[scalar-relativistic Hartree-Fock] an isolated pair of neutral Si and Kr atoms, lowest electronic state found, relative to the separate atoms (remark: not checked against measurements): V(r = 0.2 Å) = 9526.2 eV, V(r = 0.25 Å) = 5923.6 eV, V(r = 0.3 Å) = 3851.3 eV, V(r = 0.35 Å) = 2629.1 eV, V(r = 0.4 Å) = 1879.0 eV, V(r = 0.45 Å) = 1394.6 eV
[HSE06 on r2SCAN geometries] InGaZnO4 (amorphous), Ga atom (bonded to 4 O; 3.67 Å from the defect) at interstitial H (charge -1; as H on metal; nearest metals Zn at 1.7 Å, In at 1.9 Å, Zn at 2.7 Å, In at 2.9 Å and Ga at 3.3 Å) (remark: such values missed their lab check; a learned potential made the glass; usually not the lowest form at this charge; includes a lasting rearrangement of the glass): gallium-71 quadrupolar coupling C_Q = 25.1 MHz
[DFT (r2SCAN)] amorphous indium gallium zinc oxide with an atomic ratio of In:Ga:Zn = 1:2:1, O atom (bonded to 1 In, 1 Ga and 1 Zn; 1.98 Å from the defect) at interstitial H (charge +1; as a hydroxyl; nearest metals Ga at 2.4 Å, Ga at 2.4 Å, Zn at 2.4 Å, Ga at 2.7 Å and Zn at 2.9 Å) (remark: not checked against measurements; a learned potential made the glass; without the cell's charged background, about 0.2 eV higher per unit of positive charge; with the core hole its sign may differ): ΔEB(O 1s, initial state) with respect to the pristine-film O average = -0.34 eV, initial-state contribution to the O 1s binding energy shift, referenced to the same atom with no defect present = 0.15 eV
[r2SCAN+rVV10] amorphous SiO2 film surface with an areal OH density of 4.1/nm², CF3COOH adsorbed, slab cell with a surface area of 1.45 nm² (remark: not checked against measurements; one patch of a glass that a learned potential made; the slab has a lower form): E_ads of the molecule (negative = bound) = -1.03 eV
[RPBE] W in Im-3m, Ru on W's site (remark: the same calculation in PBEsol missed its lab check): one third of the trace of the isotropic elastic dipole tensor, Tr(P)/3 (positive if the defect expands the lattice) = -3.3 eV
[one-shot HSE06 on r2SCAN+rVV10 orbitals and geometries] unsupported (001) nanosheet comprising 6 cationic layers of t-Hf0.5Zr0.5O2 (P42/nmc), indexed on a 3.6 × 3.6 × 5.2 Å cell, Hf and Zr in alternate planes, at +1.5% biaxial strain, bare, held to its symmetry (remark: not checked against measurements; keeps its phase only while its symmetry is held; the k-mesh can miss a band edge): E_vac − E_VBM averaged over both surfaces = 8.19 eV, mean electron affinity of the two faces = 3.01 eV, calculated Eg (counting any surface states) = 5.18 eV
[PBE0-D3(BJ)/SMD//B3LYP-D4] Si-N bond scission by aqueous H3PO4 in Si(NHSiH3)F2-NHSiH3 (a model cluster for Si3N4), extra explicit waters: 3, etchant: 1 M, mechanism: associative (remark: this method missed its lab check; the change with temperature is unreliable; ωB97M-V's Si-N barriers are far below those from measured etch rates): common logarithm of the transition-state theory (TST) rate per bond per second in 1 molar etchant at 80 °C = 6.1, common logarithm of the transition-state theory (TST) rate per bond per second in 1 molar etchant at 160 °C = 5.4
[PBEsol (partly with r2SCAN force constants) + T-matrix and Boltzmann transport] monoclinic ZrO2 in P21/c, B on Zr's site, charge -1, B relaxed off the site, like an interstitial beside a vacancy, no free-carrier scattering, 1e20 defects/cm³ (remark: the same calculation in r2SCAN missed its lab check on dopants that give free carriers; the host's anharmonic force constants fit less well than usual): average phonon-defect relaxation rate 1/τ at 1.5 THz, mass mismatch only = 0.36 ns⁻¹, average phonon-defect relaxation rate 1/τ at 2 THz, mass mismatch only = 1.1 ns⁻¹, average phonon-defect relaxation rate 1/τ at 3 THz, mass mismatch only = 5.7 ns⁻¹, average phonon-defect relaxation rate 1/τ at 4 THz, mass mismatch only = 15 ns⁻¹, average phonon-defect relaxation rate 1/τ at 6 THz, mass mismatch only = 63 ns⁻¹, average phonon-defect relaxation rate 1/τ at 8 THz, mass mismatch only = 62 ns⁻¹
[CCSD(T)//ωB97X-D3(BJ)] gas-phase ion-pair formation e⁻ + As(vinyl)3 → As(vinyl)2⁺ + C2H3⁻ + e⁻ (remark: not checked against measurements): minimum energy thermochemically required for the reaction at 0 K = 9.66 eV
[r2SCAN+rVV10//rev-vdW-DF2] reaction AlH(acac)* → Al(acac)* + H* on Al/Co-terminated CoAl(110), acac: acetylacetonate (remark: the same calculation in rev-vdW-DF2 missed its lab check; the slab's lower magnetic state isn't used): activation energy from the adsorbed reactant = 0.04 eV
[DFT (PBEsol)] Ti at the Σ11(113)[1-10] STGB in bcc Mo, solute coverage 1.01 atoms/nm² (remark: the same calculation in r2SCAN missed its lab check): min. E_seg, E(most stable segregation site) − E(most stable site in bulk Mo) = -0.20 eV
[RPBE//rev-vdW-DF2] SiH3Br* → SiH2Br* + H* on C49 TiSi2(021) (Si-terminated, a < c < b setting) (remark: not checked against measurements): reaction energy for separately adsorbed reactants and products = -0.99 eV
[DFT (r2SCAN)] amorphous Ga-Zn-O with Ga:Zn = 2:1, Ga atom (bonded to 4 O and 1 H; to 4 O without the defect; 1.87 Å from the defect) at an O vacancy holding two H (charge 0; as two H on metals; the missing O was bonded to 3 Ga; nearest metals Ga at 1.6 Å, Ga at 2.2 Å, Ga at 3.1 Å, Zn at 3.2 Å and Ga at 3.3 Å) (remark: not checked against measurements; a learned potential made the glass; with the core hole its sign may differ): ΔEB(Ga 1s, initial state) with respect to the pristine-film Ga average = 0.45 eV, initial-state contribution to the Ga 1s binding energy shift, referenced to the same atom with no defect present = 0.43 eV
[ωB97M-V/SMD//B3LYP-D4] the aqueous cleavage of the Si-O bond of Si(OH)F2-OSiH3 (a cluster model of SiO2) by H3PO4, 3 further explicit waters, etchant at 1 mol/L, associative path (remark: this method missed its lab check; in ωB97M-V/SMD it lies below a neighboring minimum, so is no barrier from that side): G_rel of the 2nd TS (H transfer, 25 °C, reference: reactants at infinite separation) = 46.2 kJ mol⁻¹
[DFT (r2SCAN)] ruthenium aluminide in Pm-3m, migration of the Ar interstitial, highest saddle point along the three-dimensional migration path, Ar adjacent to 2 Al and 4 Ru: Bader charge on Ar = -0.54 e, QTAIM atomic basin volume of Ar = 12.7 Å³
[r2SCAN+rVV10] metal-ferroelectric-metal stack of (111)-oriented Pca2_1 HfO2 and Al(111) electrodes at zero bias, 6 cation planes thick, fcc Al strained to fit the film, abrupt single-domain model, polarization counted from cubic fluorite, planes counted from the interface that the polarization points away from (remark: not checked against measurements): Fermi-level density of states of cation layer 1 = 0.050 per eV per cation, Fermi-level density of states of cation layer 2 = 0.0028 per eV per cation, Fermi-level density of states of cation layer 3 = 0.00018 per eV per cation, Fermi-level density of states of cation layer 4 = 0.00029 per eV per cation, Fermi-level density of states of cation layer 5 = 0.0061 per eV per cation, Fermi-level density of states of cation layer 6 = 0.12 per eV per cation
[DFT (r2SCAN)] amorphous Ga-Zn-O with Ga:Zn = 1:5, Zn atom (neighbours O at 1.96, 1.99, 2.00 and 2.01 Å; nearest metal Zn at 2.80 Å; 3.87 Å from the defect) at an O vacancy (charge +1; the missing O was bonded to 4 Zn; nearest metals Zn at 1.5 Å, Zn at 2.0 Å, Zn at 2.0 Å, Zn at 2.9 Å and Zn at 3.5 Å) (remark: not checked against measurements; a learned potential made the glass; the isotropic part lacks core polarization; this form is never the stable one in HSE06): isotropic part of the ⁶⁷Zn hyperfine interaction = 6.0 MHz, ⁶⁷Zn hyperfine principal value (smallest in magnitude) = 5.6 MHz, ⁶⁷Zn hyperfine principal value (intermediate in magnitude) = 6.2 MHz, ⁶⁷Zn hyperfine principal value (largest in magnitude) = 6.3 MHz
[RPBE//rev-vdW-DF2] Rh(CH3C(O)CHC(CH2)O)(acac)2 adsorbed on Rh(111) precovered with 15.9 Si per nm², 1.57 nm² cell, acac: acetylacetonate (remark: the same calculation in rev-vdW-DF2 missed its lab check on clean surfaces): formation energy referenced to solid Rh and gas-phase CH4, H2O and H2 = 21.33 eV
[DFT (r2SCAN)] amorphous Ga-Zn-O with Ga:Zn = 1:2, O atom (bonded to 4 Zn at 1.92 to 2.05 Å), pristine, quenched model 1 (remark: such values missed their lab check; a learned potential made the glass; the sign means little, as η is near 1): ¹⁷O C_Q = 2.02 MHz, η (EFG) = 0.92
[ωB97M-V/SMD//B3LYP-D4] NH3 attack on a Si(OSiH3)3-OH cluster representing SiO2 with Si–O bond rupture in aqueous medium, extra explicit waters: 3, etchant: 1 M, mechanism: associative (remark: this method missed its lab check): relative Gibbs energy of intermediate 3 (adduct, 25 °C, separated reactants = 0) = 76.1 kJ mol⁻¹, ΔG(TS4) vs. separated reactants (Si–O cleavage, 25 °C) = 81.5 kJ mol⁻¹
[scalar-relativistic r2SCAN] Ti–Kr pair (neutral atoms, isolated), lowest electronic state found, relative to the separated-atom limit (remark: not checked against measurements; r2SCAN's free Ti atom has a configuration that isn't the lowest in CCSD(T)): V(r = 0.9 Å) = 199.8 eV, V(r = 1 Å) = 130.3 eV, V(r = 1.1 Å) = 87.05 eV, V(r = 1.2 Å) = 59.55 eV, V(r = 1.3 Å) = 40.80 eV, V(r = 1.4 Å) = 28.24 eV
[HSE06 on r2SCAN geometries] amorphous In-Ga-Zn oxide (In:Ga:Zn = 5:1:6), In atom (bonded to 6 O at 2.06 to 2.28 Å), defect-free, quenched sample 1 (remark: such values missed their lab check, which had only other elements; a learned potential made the glass): ¹¹⁵In quadrupolar coupling constant C_Q = 184 MHz
[RPBE//r2SCAN+rVV10] (100) surface of HfF4, reaction Hf(CH3COO)2* + 2 F* → Hf vacancy + HfF2(CH3COO)2(g) at a top Hf atom (originally bonded to 6 F), A = 1.52 nm² per surface cell (remark: not checked against measurements): energy to desorb the etch product = 0.84 eV
[B2GP-PLYP-D3(BJ)//ωB97X-D3(BJ)] gas-phase dissociation SiCl3(NHtBu) → SiCl3 + NHtBu (remark: not checked against measurements): BDE(0 K) = 4.47 eV
[rev-vdW-DF2] reaction 8/3 IrAl(s) + Ir(acac)(CO)2(g) → 4/3 Al2O3(s) + 11/3 Ir(s) + 21/4 C(s) + 7/4 CH4(g), acac: acetylacetonate (remark: this method missed its lab check, putting depositions too far uphill): electronic energy change of the reaction, ΔE = -11.32 eV, reaction free energy at 200 °C with each gas at 1 bar = -10.96 eV, reaction free energy at 300 °C with each gas at 1 bar = -10.86 eV, reaction free energy at 400 °C with each gas at 1 bar = -10.76 eV
[r2SCAN-D4//ωB97X-D3(BJ)] gas-phase dissociation ScCl2(NEtMe) → ScCl2 + NEtMe (remark: not checked against measurements): BDE(0 K) = 3.78 eV
[LAK on r2SCAN geometries] amorphous In-Ga-O with In:Ga = 1:5, H atom (neighbours Ga at 2.18 Å (which has 4 O); nearest O at 2.31 and 2.44 Å) with the most spin in its sphere at interstitial H (charge 0; as H on metal; nearest metals Ga at 2.2 Å, In at 2.8 Å, Ga at 2.8 Å, Ga at 3.0 Å and Ga at 3.1 Å) (remark: a learned potential made the glass; the structure isn't a minimum in HSE06; this form is never the stable one in HSE06): isotropic ¹H HFCC = 1292 MHz, ¹H hyperfine coupling tensor principal component (smallest in magnitude) = 1288 MHz, ¹H A-tensor principal value (middle by absolute value) = 1289 MHz, ¹H HFCC (largest-magnitude principal component) = 1299 MHz
[PBE0-D3(BJ)/SMD//B3LYP-D4] H3PO4-aided aqueous reaction of water with the SiO2 model cluster Si(OSiH3)2Cl-OSiH3 that breaks the Si–O bond, extra explicit waters: 3, etchant: 1 M, mechanism: associative (remark: this method missed its lab check; a structure keeps a stray imaginary mode): relative Gibbs energy of intermediate 1 (adduct, 25 °C, separated reactants = 0) = 45.6 kJ mol⁻¹
[r2SCAN ΔSCF] silicon-I, S_Si-S_Si complex, charge +2, atom: S with 3 Si at 2.29 Å, part of the defect (remark: such values missed their lab check, which had only other elements; one k-point can split like atoms by about 0.3 eV): S 2p initial-state CLS vs. S_Si (q = 0) = 0.19 eV
[rev-vdW-DF2] AlCl/Ir(111), lateral cell area: 1.03 nm²: φ (coverage 9.7 nm⁻²) = 4.62 eV, mean net charge per adsorbate from Bader analysis, coverage 9.7 per nm² = 1.25 e, φ (coverage 10.7 nm⁻²) = 5.01 eV, mean net charge per adsorbate from Bader analysis, coverage 10.7 per nm² = 1.28 e
[HISS] N-doped amorphous In-Ga-O (one N_O, In:Ga = 3:1), O site originally coordinated by two Ga (1.93, 1.93 Å) and one In (2.13 Å), Fermi level at the CBM, referenced to ½N2 and ½O2 (remark: a learned potential made the glass; not checked against measurements, and a related check on crystals missed; one site in one model): energy required to form the defect in charge state +1 = 5.36 eV, energy required to form the defect in charge state -1 = 3.75 eV
[ωB97M(2)//PBE0-D3(BJ)] gas-phase reaction ScF3 + NH3 → ScF2(NH2) + HF (remark: not checked against measurements): ΔH(298 K) of reaction = 117.1 kJ mol⁻¹